Computed values

Rb3AgBr4 in Pm-3m was studied in r²SCAN, where its mean electron effective mass equals 0.35 m_e.
Within DFT-LDA, magnesium monoxide (MgO) is found to have a mean electron effective mass of 0.36 m_e.
Within r²SCAN, NaSbF6 in Fm-3m (at 6 GPa) is found to have a mean electron effective mass of 0.83 m_e.
ordered In0.5Ga0.5N in P3m1 (-1.2% equibiaxial strain in (0001)) was studied in GLLB-SC, where its mean electron effective mass equals 0.10 m_e.
Al6P5N in P31m was studied in GGA-PBE (remark: doubtful), where its mean electron effective mass equals 0.39 m_e.
In the lab, AlAs (zinc blende, F-43m) at ambient pressure shows an electron mass of 0.71 m_e (density-of-states). Within revPBE, aluminium arsenide (AlAs) (at 2 GPa) is found to have a mean electron effective mass of 0.31 m_e.
ordered In0.5Al0.5P0.5As0.5 in Pmm2 was studied in WC, where its mean electron effective mass equals 0.10 m_e.
HfSiC2 in R3m (+1.2% equibiaxial strain in (0001)) was studied in GGA-PBE (remark: doubtful), where its mean electron effective mass equals 0.52 m_e.
Within GGA-PBEsol, lithium indate (LiInO2) in I41/amd (+2% equibiaxial strain in (001)) is found to have a mean electron effective mass of 0.30 m_e.
Within DFT-LDA, Zr2N2S in P-3m1 is found to have a mean electron effective mass of 0.42 m_e.
Within GGA-PBEsol, ordered Mg0.75Zn0.25O in Pm-3m (-1% equibiaxial strain in (001)) is found to have a mean electron effective mass of 0.28 m_e.
rubidium dichloroiodate (RbICl2) in R-3m was studied in GGA-PBEsol, where its mean electron effective mass equals 0.87 m_e.
Within r2SCAN+D3(BJ), defect chalcopyrite mercury selenogallate in I-4 is found to have a mean electron effective mass of 0.14 m_e.
Within r2SCAN+D4, zinc-blende aluminum monophosphide in F-43m (uniaxial ε_[001] = +2.4%, ε⊥ = 0) is found to have a mean electron effective mass of 0.33 m_e.
Within GGA-PBE, ordered Sc0.5Al0.5N in R3m is found to have a mean electron effective mass of 1.77 m_e.
Within TPSS, AlBN2 in P-4m2 (+1.5% [001]/[100] shear strain) is found to have a mean electron effective mass of 0.41 m_e.